Crystal  Space group  System  Theory  Remark  Result
an isolated pair of neutral Ni and Cu atoms  -  lowest electronic state found, relative to the separate atoms  scalar-relativistic Hartree-Fock  not checked against measurements  pair potential V(r) at r = 1.2 Å 35.28 eV; pair potential V(r) at r = 1.3 Å 22.95 eV; pair potential V(r) at r = 1.4 Å 15.25 eV; pair potential V(r) at r = 1.5 Å 10.21 eV; pair potential V(r) at r = 1.6 Å 6.847 eV; pair potential V(r) at r = 1.8 Å 3.079 eV
amorphous InGaZnO4 quenched at 3 K/ps  -  O atom (bonded to 1 In, 1 Ga and 1 Zn; 3.16 Å from the defect) at an O vacancy holding one H (charge +1; as H on metal; the missing O was bonded to 3 In; nearest metals In at 2.1 Å, In at 2.1 Å, In at 2.2 Å, Zn at 2.9 Å and Ga at 3.4 Å)  r2SCAN  such values missed their lab check; a learned potential made the glass  ¹⁷O quadrupole coupling constant (C_Q) 4.11 MHz; quadrupole asymmetry parameter η 0.47
hydrogenated amorphous silicon carbonitride (a-SiCN:H, 39 at.% H, Si36N22C28H54 cell)  -  reaction Si-H + NH3 → Si-NH2 + H2 of one molecule with one Si-H bond, one site selected for low TS energy, d(Si–H) = 1.49 Å, attacked Si with 1 H, 1 N and 2 C neighbors, leaving H with 1 Si  r²SCAN+rVV10  the glass is a bond-switching model; the highest of 2 saddles  zero-point correction to E_TS, with the free gas and the empty glass as reference 0.08 eV
SiO2  -  struck O lattice atom, α-quartz prototype, PKA CN = 2 (Si), N = 180 atoms, T = 0 K, v_0 along [-0.02 0.02 0.01 -1], 43° to a PKA→neighbor bond, impact parameter b = 1.1 Å for Si 1.2 Å downrange, E_PKA = 22.6 eV, single run  r²SCAN molecular dynamics  -  number of oxygen vacancies remaining 1; number of silicon vacancies remaining 0.00; total number of atoms left in interstitial, off-lattice or antisite positions 3; number of replacement atoms (excluding antisites) 0.00; final PKA distance d_final from its starting site 4.0 Å
H_ad on the (111) face of Rh  -  most favorable site, 1.8 H atoms nm⁻²  rev-vdW-DF2  this method missed its lab check on pure metals  adsorption energy of H relative to ½ H2(g) (negative = exothermic) -0.53 eV
baddeleyite-type HfO2  -  P dopant on a Hf site (PHf), ground-state structure at each charge state q  r2SCAN  not checked against measurements  min eig(P_ij), elastic dipole tensor, q = +1, E_F − E_VBM = 0 (positive for expansion) -12.6 eV; intermediate principal value of the force dipole tensor (elastic dipole, positive for dilation of the crystal) in the +1 charge state, E_F at the valence band top 6.9 eV; largest elastic dipole eigenvalue at charge +1, Fermi energy at the valence-band maximum (positive if the lattice expands) 12.9 eV
hexagonal La5Pb3As  P6_3/mcm  at the r2SCAN equilibrium geometry  r²SCAN+SOC  its Fermi surface is small, so slight doping could change this greatly  mean Fermi velocity v_F 1.51 ×10⁵ m/s
Ni(PF3)4 adsorbed on Al/Ni-terminated NiAl(110)  -  -  RPBE//rev-vdW-DF2  the same calculation in rev-vdW-DF2 missed its lab check  adsorption energy, with more negative values meaning stronger binding 0.18 eV; formation energy ΔE_f with respect to solid nickel and gaseous HF, PH3 and H2 -5.33 eV
wurtzite CdSe  P6_3mc  Cu dopant on a Cd site (CuCd), optimal growth conditions for doping, Cu at -0.31 eV and Cd at -1.39 eV on a chemical-potential scale where the pure elements are 0  r²SCAN+rVV10 with HSE06 band edges  not checked against measurements  E_form at the VBM (q = -1) 1.53 eV
AlB2-type VB2  P6/mmm  Fuchs–Sondheimer p = 0, no grain-boundary scattering, averaged over orientations  PBEsol + a Boltzmann size-effect model  not checked against measurements; its bulk resistivity comes from a calculation that missed its lab check  thin-film resistivity at 295 K and 5 nm thickness 14.0 μΩ·cm; thin-film resistivity at 295 K and 10 nm thickness 10.7 μΩ·cm; thin-film resistivity at 295 K and 20 nm thickness 8.95 μΩ·cm; thin-film resistivity at 295 K and 50 nm thickness 7.92 μΩ·cm
4H-SiC  -  H dopant on a C site (HC), 4H, C k site, +1 charge state, off-center H, free-carrier scattering neglected, defect concentration 1×10²⁰ cm⁻³  PBEsol (partly with r²SCAN force constants) + T-matrix and Boltzmann transport  the same calculation in r2SCAN missed its lab check on dopants that give free carriers; the defect's scattering is probably a little low; from a small supercell, whose images affect the defect strongly; rough, as an atom is too loosely held to be harmonic  mean phonon relaxation rate due to defect scattering at 2 THz 5.9 ns⁻¹; mean phonon relaxation rate due to defect scattering at 3 THz 100 ns⁻¹; mean phonon relaxation rate due to defect scattering at 4 THz 270 ns⁻¹; mean phonon relaxation rate due to defect scattering at 6 THz 110 ns⁻¹; mean phonon relaxation rate due to defect scattering at 8 THz 150 ns⁻¹; mean phonon relaxation rate due to defect scattering at 12 THz 120 ns⁻¹
bare TiN(100)  -  reaction [C5H4N]* + Ru(EtCp)2 → EtCp* + [C5H4N]Ru(EtCp)* (Ru(EtCp)2 = bis(ethylcyclopentadienyl)ruthenium) at a full inhibitor layer of pyridine (bound by pyridine → C5H4N* + ½ H2; 4.5 per nm²), 1.78 nm² cell, gas at 10 Pa  transition-state theory on r²SCAN+rVV10  not checked against measurements; from a constrained structure, not a true saddle; with estimated vibrations  E_a(from adsorbed state, 250 °C) in the Arrhenius rate law 8.24 eV; log10 of the pre-exponential factor for the reaction from the adsorbed state in s⁻¹ at 250 °C 13.5; log10[k(250 °C)/s⁻¹] for the adsorbed precursor state reacting -65.9; log10 of the reaction probability per impingement at T = 250 °C -78.5
Si dangling bond back-bonded to three O atoms near the interface of SiO2 on Si0.75Ge0.25(001) strained to Si  -  3.6 Å into the amorphous SiO2 from interface 2, total charge 0, reaction: Si-F + H2O → Si-OH + HF  r2SCAN  one path at one site in one model; the products have a lower arrangement; only H's modes are counted; not checked against measurements  zero-point energy of the transition state minus that of the reactant state, with hydrogen -0.143 eV; ZPE correction to the forward barrier (D) -0.101 eV; ZPE correction to the reverse activation energy (H) -0.111 eV; zero-point shift of the backward barrier, ²H -0.078 eV; reaction-energy shift from zero-point motion for ¹H -0.032 eV; reaction ZPE change, products minus reactants, with D -0.023 eV
α-Al2O3  -  O self-interstitial (O_i), charge +2, spin 1, about C1 symmetry, nucleus: O with 4 Al at 1.83 to 2.04 Å, 4.7 Å from the atom with the most spin  HSE06  a lower, rearranged state exists; the ground state is unsure  ¹⁷O hyperfine coupling (A_xx + A_yy + A_zz)/3 -2.74 MHz; oxygen-17 anisotropic hyperfine constant b, defined by A∥ = a + 2b -3.91 MHz; C_Q(¹⁷O) 2.26 MHz; η 0.64; integrated spin magnetization in the atom's Voronoi volume 0.042 electrons; s-projected spin magnetization within the atom's PAW sphere 0.001 electrons
short-circuited Pt(001)/PbTiO3(001)/Pt(001) capacitor with a tetragonal P4mm film  -  17 cation planes thick, ending in TiO2, fcc Pt strained to fit the film, abrupt single-domain model, with Hf in place of all the outermost cations at its top interface, polarized toward the top interface  TASK on r²SCAN+rVV10 geometries  not checked against measurements  internal electric field along the film normal (positive along the polarization) 1.7 MV/cm
capacitor at V = 0 (film: wurtzite Al0.75Sc0.25N (0001), both electrodes: CoSi2 (111) with Si termination)  -  8 cation planes thick, ordered alloy with zigzag chains of the rarer cation, fluorite-type CoSi2 strained to fit the film, abrupt single-domain model  PBEsol with a finer k-mesh on r²SCAN+rVV10 geometries  the same calculation in r2SCAN+rVV10 missed its lab check; an electrode reconstructed; includes any change in the interface's bonding  n-type Schottky barrier for P away from the electrode relative to P toward it -0.40 eV